First-principles data

When a (11-20) slab of trigonal MgY2S3 (magnesium yttrium sulfide) in No. 164 (film 7.6 angstroms in thickness) is calculated with r²SCAN, the workfunction is 2.53 eV.
When a neutral La vacancy in La2FePdO6 in R-3 (30-atom cell, from the pure elements) is calculated with HSE06 (remark: not the ground state; doubtful: it includes the strain energy of another functional's geometry), the E_form is 8.24 eV.